Calculated properties

At the transition-state theory on ωB97M-V//r2SCAN+rVV10 level, (cyclopentadienyl)tris(dimethylamido)hafnium adsorbed on a full inhibitor layer of aniline (bound by aniline + OH* → C6H6N* + H2O; 4.2 per nm²), less one molecule per cell, on amorphous HfO2 with 6.7 OH per nm² (1.19 nm² cell) (remark: not checked against measurements; one patch of a glass that a learned potential made; with estimated vibrations) shows a Arrhenius activation energy of molecular desorption (250 °C) of 0.83 eV, a log10 of the rate constant of molecular desorption in s⁻¹ (150 °C) of 9.3, a log10 of the rate constant of molecular desorption in s⁻¹ (250 °C) of 11.2 and a log10 of the rate constant of molecular desorption in s⁻¹ (350 °C) of 12.4.

At the transition-state theory on r2SCAN+rVV10 level, acetone adsorbed on clean W(110) surface (1.13 nm² cell) (remark: the adsorbed molecule has a nearly broken bond) shows a Arrhenius activation energy of molecular desorption (250 °C) of 2.20 eV, a log10 of the prefactor of molecular desorption in s⁻¹ (250 °C) of 18.8, a log10 of the rate constant of molecular desorption in s⁻¹ (150 °C) of -7.5, a log10 of the rate constant of molecular desorption in s⁻¹ (250 °C) of -2.4, a log10 of the rate constant of molecular desorption in s⁻¹ (350 °C) of 1.0 and a log10 of the rate constant of molecular desorption in s⁻¹ (450 °C) of 3.4.

At the transition-state theory on optB88-vdW//r2SCAN+rVV10 level, tricarbonyl(2,3-dimethylbutadiene)ruthenium adsorbed on a full inhibitor layer of acetic acid (bound by AcOH + NH2* → C2H3O2* + NH3; 4.3 per nm²), less one molecule per cell, on amorphous Si3N4, surface groups: 4.3 NH2/nm² + 4.3 NH/nm² (1.16 nm² cell) (remark: not checked against measurements; one patch of a glass that a learned potential made; the slab has a lower form; with estimated vibrations) shows a Arrhenius activation energy of molecular desorption (250 °C) of 0.84 eV, a log10 of the rate constant of molecular desorption in s⁻¹ (150 °C) of 8.4, a log10 of the rate constant of molecular desorption in s⁻¹ (250 °C) of 10.4 and a log10 of the rate constant of molecular desorption in s⁻¹ (350 °C) of 11.6.

According to transition-state theory on HSE06-D3(BJ)//r2SCAN+rVV10, dicarbonyl(methylcyclopentadienyl)(nitrosyl)molybdenum adsorbed on a full inhibitor layer of aniline (bound by aniline + OH* → C6H6N* + H2O; 4.5 per nm²), less one molecule per cell, on amorphous Al2O3 with 7.2 OH per nm² (1.11 nm² cell) (remark: not checked against measurements; one patch of a glass that a learned potential made; the slab has a lower form; with estimated vibrations) has a Arrhenius activation energy of molecular desorption (250 °C) of 0.56 eV, a log10 of the rate constant of molecular desorption in s⁻¹ (150 °C) of 11.2 and a log10 of the rate constant of molecular desorption in s⁻¹ (250 °C) of 12.5.

At the transition-state theory on optB88-vdW//r2SCAN+rVV10 level, RuO4 adsorbed on a full inhibitor layer of methanesulfonic acid (bound by MeSO3H + OH* → CH3SO3* + H2O; 3.4 per nm²), less one molecule per cell, on a-SiO2 with a surface OH coverage of 4.1 per nm² (1.45 nm² cell) (remark: not checked against measurements; one patch of a glass that a learned potential made; the slab has a lower form; with estimated vibrations) shows a Arrhenius activation energy of molecular desorption (250 °C) of 0.55 eV, a log10 of the rate constant of molecular desorption in s⁻¹ (150 °C) of 8.8, a log10 of the rate constant of molecular desorption in s⁻¹ (250 °C) of 10.1 and a log10 of the rate constant of molecular desorption in s⁻¹ (350 °C) of 10.9.

At the transition-state theory on rev-vdW-DF2//r2SCAN+rVV10 level, tricarbonyl(1,3-cyclohexadiene)ruthenium adsorbed on a full inhibitor layer of aniline (bound by aniline → C6H6N* + ½ H2; 1.9 per nm²) on clean Ru(0001) surface (1.57 nm² cell) (remark: not checked against measurements; with estimated vibrations) shows a Arrhenius activation energy of molecular desorption (250 °C) of 0.62 eV, a log10 of the rate constant of molecular desorption in s⁻¹ (150 °C) of 10.6, a log10 of the rate constant of molecular desorption in s⁻¹ (250 °C) of 12.1 and a log10 of the rate constant of molecular desorption in s⁻¹ (350 °C) of 13.0.

According to transition-state theory on r2SCAN+rVV10, pyrrole adsorbed on bare Mo(110) (1.12 nm² cell) has a Arrhenius activation energy of molecular desorption (250 °C) of 2.49 eV, a log10 of the prefactor of molecular desorption in s⁻¹ (250 °C) of 18.5, a log10 of the rate constant of molecular desorption in s⁻¹ (150 °C) of -11.2, a log10 of the rate constant of molecular desorption in s⁻¹ (250 °C) of -5.5, a log10 of the rate constant of molecular desorption in s⁻¹ (350 °C) of -1.7 and a log10 of the rate constant of molecular desorption in s⁻¹ (450 °C) of 1.1.

At the transition-state theory on r2SCAN+rVV10 level, tetrakis(tert-butoxo)hafnium adsorbed on a full inhibitor layer of pyridine (bound by pyridine → C5H4N* + ½ H2; 4.7 per nm²), less one molecule per cell, on clean Cu(111) surface (1.48 nm² cell) (remark: not checked against measurements; with estimated vibrations) shows a Arrhenius activation energy of molecular desorption (250 °C) of 0.86 eV, a log10 of the prefactor of molecular desorption in s⁻¹ (250 °C) of 20.8, a log10 of the rate constant of molecular desorption in s⁻¹ (150 °C) of 10.6 and a log10 of the rate constant of molecular desorption in s⁻¹ (250 °C) of 12.6.